Simulation summary

HSE run on interstitial O near the interface of amorphous HfO2 on amorphous In2O3, 1.7 Å into the amorphous HfO2 from interface 2, bonded to 2 In + 1 O at charge +2, bonded to 2 Hf + 1 In at charge -2 (remark: one site in one model; a metastable level; not converged with the cell's size; its depth differs with its charge; this method missed its lab check; includes rebonding) finished: mass-weighted displacement ΔQ between the charge states (+2/+1) = 20.6 amu^½ Å
LAK on r2SCAN geometries run on amorphous oxide of Ga and Zn in the atomic ratio 5:1, O atom (bonded to 2 Ga and 1 Zn at 1.83 to 2.05 Å) (the lower in coupling of 2 such), defect-free quenched configuration #4 (remark: such values missed their lab check; a learned potential made the glass) finished: quadrupole coupling C_Q of ¹⁷O = 4.48 MHz
DD-PBE0 on HSE06 geometries run on monoclinic ZrO2, defect pair of a substitutional Mg impurity at the Zr site and a substitutional Ge impurity at the Zr site (Mg_Zr–Ge_Zr), charge -1, spin 1/2, about C1 symmetry, nucleus: Zr with 7 O at 2.01 to 2.33 Å, 2.16 Å from the atom with the most spin (remark: this charge is never the stable one) finished: quadrupole coupling eQVzz/h of ⁹¹Zr = -39.1 MHz, net spin on the atom (in its Voronoi cell) = -0.017 electrons
collision-limit rate theory on r2SCAN-D4//ωB97X-D3(BJ) run on metathesis reaction AlF3 + In(CH3)3 → Al(CH3)F2 + In(CH3)2F in the gas phase (remark: not checked against measurements; no saddle was found, and the real rate may be far lower; the pair may be trapped as a complex) finished: log10 of an upper bound on the rate constant in cm³ molecule⁻¹ s⁻¹ (100 °C, high-pressure limit) = -14.5, log10 of an upper bound on the rate constant in cm³ molecule⁻¹ s⁻¹ (200 °C, high-pressure limit) = -13.3, log10 of an upper bound on the rate constant in cm³ molecule⁻¹ s⁻¹ (300 °C, high-pressure limit) = -12.5, log10 of an upper bound on the rate constant in cm³ molecule⁻¹ s⁻¹ (400 °C, high-pressure limit) = -12.0
GGA-PBEsol run on β-Si3N4(0001) with 6.0 NH2 and 6.0 NH per nm², band of the antisymmetric N-H stretch of weakly hydrogen-bonded NH2 bonded to Si (one mode per cell) at the reacting site after the step N-H* + N-Hf(NH2)3* → (N)2Hf(NH2)2* + NH3 (earlier: HfCl4 binds at N-H and loses Cl as HCl, then NH3 replaces the grafted group's Cl with NH2, releasing HCl (three times)), 1.5 nm² cell (remark: such values missed their lab check in r2SCAN+rVV10; the product may have lower forms) finished: harmonic wavenumber = 3524 cm-1
HSE run on monoclinic HfO2, defect pair of a substitutional N impurity at the O site and a substitutional In impurity at the Hf site (N_O–In_Hf), charge -1, spin 1/2, on the O site with 3 Hf at a mean 2.08 Å, about C1 symmetry, nucleus: O with 3 Hf at 2.04 to 2.15 Å, 2.77 Å from the atom with the most spin (remark: this charge is never the stable one) finished: isotropic ¹⁷O hyperfine coupling a = -12.9 MHz, axial ¹⁷O hyperfine coupling b (A∥ = a + 2b) = -5.62 MHz, quadrupole coupling eQVzz/h of ¹⁷O = 0.99 MHz, field-gradient asymmetry η = 0.65, net spin on the atom (in its Voronoi cell) = 0.033 electrons, net s spin on the atom (in its PAW sphere) = 0.002 electrons
binary-encounter-Bethe (BEB) theory on G0W0 levels//ωB97X-D3(BJ) run on gaseous InCp, name: (cyclopentadienyl)indium (remark: not checked against measurements) finished: electron-impact ionization rate coefficient (Maxwellian electrons, kT = 2 eV) = 1e-15 m³/s, electron-impact ionization rate coefficient (Maxwellian electrons, kT = 3 eV) = 6.1e-15 m³/s, electron-impact ionization rate coefficient (Maxwellian electrons, kT = 5 eV) = 3.1e-14 m³/s, electron-impact ionization rate coefficient (Maxwellian electrons, kT = 10 eV) = 1.3e-13 m³/s
r²SCAN run on amorphous-phase InGaZnO4, Ga atom (bonded to 4 O; 3.99 Å from the defect) at an O vacancy with one H 2.3 Å away (charge +1; as H on metal; the missing O was bonded to 1 In, 1 Ga and 2 Zn; the metals nearest to the vacant site are Ga at 2.0 Å, Zn at 2.2 Å, Zn at 2.4 Å, In at 3.0 Å and Ga at 3.1 Å) (remark: not checked against measurements; a learned potential made the glass; without the cell's charged background, about 0.2 eV higher per unit of positive charge; with the core hole its sign may differ) finished: initial-state Ga 1s binding-energy shift (relative to its element's mean in the defect-free film) = 0.15 eV, initial-state Ga 1s binding-energy shift (relative to the same atom without the defect) = -0.01 eV
r²SCAN run on ZrB2 (P6/mmm), Si on Zr's site, rich limits set by the pure elements or spontaneous vacancies, ignoring other compounds (remark: not checked against measurements; may not be converged with the cell's size) finished: solution energy (Zr-rich, Si from bulk Si) = 6.35 eV, solution energy (B-rich, Si from bulk Si) = 3.15 eV
r²SCAN run on Rh atom inserted into amorphous Zn2SiO4, charge state q = +2, lowest-energy site per supercell, averaged over supercells (remark: this method missed its lab check; a learned potential made the glass) finished: distance from Rh to its nearest atom = 2.02 Å
HISS run on nitrogen substituting for oxygen near the interface of amorphous HfO2 on amorphous InGaZn4O7, 2.8 Å into the amorphous HfO2 from interface 2, at a site bonded to 3 Hf + 1 Zn, Fermi level at the VBM of amorphous InGaZn4O7, against N2 molecules and O2 molecules (remark: one site in one model; includes a wider rearrangement of the stack; not checked against measurements) finished: formation energy (charge +3) = -2.03 eV, formation energy (charge +2) = -0.15 eV
HSE06 ΔSCF on r2SCAN geometries run on amorphous oxide of Ga and Zn in the atomic ratio 1:5, O atom (of a hydroxyl; neighbours Zn at 1.94 Å (which has 4 O), Zn at 2.02 Å (4 O), Zn at 2.12 Å (4 O); H at 0.975 Å; 0.97 Å from the defect) at an O vacancy holding two H (charge +2; as one H on metal and a hydroxyl; the missing O was bonded to 1 Ga and 3 Zn; nearest metals Ga at 1.7 Å, Zn at 2.1 Å, Zn at 2.1 Å, Zn at 2.3 Å and Zn at 3.4 Å) (remark: a learned potential made the glass; without the cell's charged background, about 0.2 eV higher per unit of positive charge) finished: core-level O 1s binding-energy shift (relative to its element's mean in the defect-free film) = 1.83 eV
r2SCAN+rVV10 run on AlEt3 adsorbed on Si(100)-(2×1), with one NH2 and one H on each dimer, and every NH2 on the same side of the row, coverage 0.85 per nm², intact finished: net Bader charge on the adsorbate = -0.02 e, vacuum level shift on adsorption = 0.70 eV
HSE06 ΔSCF on HSE06+D3(BJ) geometries run on amorphous HfO2 on monolayer WS2, O atom (bonded to 3 Hf at 2.11 to 2.18 Å; 2.3 Å from the defect's centre; 6.3 Å into the amorphous HfO2 from the other interface) at an O vacancy (charge +2; 6.2 Å into the amorphous HfO2 from the interface) in a stack (remark: atoms' shifts narrowly missed their lab check; one small model of the interface; includes a wider rearrangement of the stack) finished: core-level O 1s binding-energy shift (relative to the mean line inside the amorphous HfO2 without the defect) = -0.06 eV
LAK on r2SCAN geometries run on amorphous oxide of In and Ga in the atomic ratio 1:5, Ga atom (bonded to 5 O; 3.25 Å from the defect) at interstitial H (charge -1; as H on metal; nearest metals Ga at 1.6 Å, In at 2.3 Å, Ga at 3.0 Å, In at 3.1 Å and Ga at 3.2 Å) (remark: such values missed their lab check; a learned potential made the glass; usually not the lowest form at this charge; the sign means little, as η is near 1) finished: quadrupole coupling C_Q of ⁷¹Ga = -7.9 MHz
HSE run on 4H-SiC (P63mc, No. 186), defect pair of a substitutional N impurity at the C site and a substitutional Cl impurity at the C site (N_C–Cl_C), 4H polytype, charge -1, spin 1/2, on the hexagonal site of C and the hexagonal site of C, about C1 symmetry, nucleus: Si with 4 C at 1.88 to 1.90 Å, 2.68 Å from the atom with the most spin (remark: the isotropic part lacks core polarization) finished: principal ²⁹Si hyperfine value (smallest in size) = -16.7 MHz, principal ²⁹Si hyperfine value (middle in size) = -16.9 MHz, principal ²⁹Si hyperfine value (largest in size) = -21.4 MHz
PW6B95-D3(BJ)//ωB97X-D3(BJ) run on the reactant complex of the gas-phase protolysis RuCl4 + (CH3)2NNH2 → Ru(CH3N(CH3)NH)Cl3 + HCl, singlet (remark: not checked against measurements; a ground state's spin is unsure) finished: enthalpy at 298 K relative to the separated reactants = -112.1 kJ/mol
G0W0@ωB97X-D3(BJ)//ωB97X-D3(BJ) run on gaseous AlMe2(vinyl), name: dimethyl(vinyl)aluminium finished: binding energy of occupied level 1 (counted from the highest, with levels of like energy grouped) = 10.2 eV
ωB97M-V//ωB97X-D3(BJ) run on the gas-phase dissociation TeCl(OtBu)⁻ → Te(OtBu)⁻ + Cl (remark: not checked against measurements) finished: dissociation energy at 0 K = 2.84 eV
rev-vdW-DF2 run on α-cristobalite SiO2(101) with 4.9 single silanols per nm², band of the C-C stretch of CH bonded to two C and Ru (the lower in wavenumber of 2 such; one mode per cell) at the reacting site before the step O-Ru(C5H5)* + HCOOH → O-Ru(O2CH)* + CpH (earlier: RuCp2 binds at O-H and loses Cp as CpH), 1.6 nm² cell finished: mean length of the stretching bonds = 1.441 Å
GGA-PBEsol run on germanium at the coincidence-lattice interface of molybdenum (110) with the tantalum-terminated (0001) face of WC-type TaN, Γ = 1/1.05 atoms/nm², 15:14 interface supercell, twisted by 0.4°, TaN lattice strained 1.4% and -0.7% (remark: not checked against measurements; an idealized interface, with no sites tried inside the TaN) finished: segregation energy from a substitutional site in bulk Mo (negative if bound) (most stable site) = -0.43 eV
r²SCAN run on α-Al2O3 (R-3c, No. 167), defect pair of a substitutional Ge impurity at the Al site and a substitutional Ca impurity at the Al site (Ge_Al–Ca_Al), most stable configuration of each charge state (remark: the supercell may bias an open shell's anisotropy; not checked against measurements) finished: lowest principal value of the elastic dipole (positive if it expands the crystal) (charge +2, Fermi level at the valence band top) = 17.2 eV, middle principal value of the elastic dipole (positive if it expands the crystal) (charge +2, Fermi level at the valence band top) = 21.3 eV, highest principal value of the elastic dipole (positive if it expands the crystal) (charge +2, Fermi level at the valence band top) = 32.7 eV
HSE run on cubic ordered ZnSe0.25S0.75 (P-43m, No. 215), substitutional N impurity at the S site (N_S), ordered alloy (remark: a charge may not be stable; not checked against measurements) finished: highest stable charge = 1 e
HISS run on V_Si near the interface of coherently strained Si on Si0.75Ge0.25(001), 2.0 Å into the Si from interface 1, Si coordination 4 (remark: one site in one model; a nearby site is lower; a lower state of another sort isn't counted; the same calculation in HSE06 missed its lab check) finished: effective correlation energy U (charge +1) = 0.34 eV, effective correlation energy U (charge 0) = 0.42 eV, effective correlation energy U (charge -1) = 0.45 eV